Calculated properties

We ran r2SCAN+rVV10 on the reaction O-Ti(OtBu)3* + H2O → O-Ti(OH)(OtBu)2* + tBuOH (co-reactant's ligand exchange; following O-H* + Ti(OtBu)4 → O-Ti(OtBu)3* + tBuOH; the grafted Ti is bonded to one O of the surface) on α-cristobalite SiO2(101) with 4.9 single silanols per nm² (1.63 nm² cell) and found that its length of the newly formed Ti–O bond in the product is 1.82 Å and its length of the newly formed H–O bond in the product is 0.98 Å.